| formula | case | functional | remark | C Bader charge (ground state) [e] | atoms-in-molecules (AIM) charge on C with the core vacancy present and its charge counted [e] | increase in the adsorbate's Bader electron population with the core hole (an overestimate of the charge transfer) |
|---|---|---|---|---|---|---|
| silanol-terminated SiO2 (α-cristobalite, (101) face) with 4.9 single ≡Si–OH sites per nm² | C atom (in C5O5W; bonded to O and W; C-O 1.15 Å, C-W 1.96 Å) of the adsorbed product of the step W(CO)6 → W(CO)5* + CO, adsorbed at a surface density of 0.61 × 10¹⁴ per cm² | r2SCAN on r2SCAN+rVV10 geometries | the product may have lower forms | 0.80 | 0.23 | 0.08 |